First-principles data

formula & space group & method & remark & magnetization M [μB per atom] \\
\hline
Mn2Fe2InGa3 & Fmmm & r²SCAN & not the ground state & 1.5 \\